Calculated properties

Task: estimate the r²SCAN result for Sn solute in N1 Ta2 in P-31m (chemical potentials bounded by the elemental phases or spontaneous vacancy formation, competing compounds not considered) (remark: this method missed its lab check; this route is in doubt).
Answer: Q (V_Ta mechanism, equilibrium, Ta-rich, from the most stable site) 5.92 eV and equilibrium Ea for Ta-vacancy-assisted diffusion from the ground-state site, N-rich 4.38 eV